Computed values

[RPBE] Sc diffusion along the (10-12)[1-210] symmetric tilt grain boundary in hcp Ru (remark: the same calculation in r2SCAN missed its lab check): segregation energy from its most stable site in bulk Ru (negative if bound) = -0.82 eV